r²SCAN+U+rVV10 run on triclinic Cu2CoF8 (space group P-1) finished: conduction-band density-of-states effective mass = 15 m0, CB effective density of states at room temperature = 1.5e+21 per cm³, splitting between the lowest CB and the next like-spin CB = 0.42 eV, effective mass of a hole (m*h) = 17 m0, mdh* = 16 m0, valence-band effective DOS at room temperature = 1.6e+21 per cm³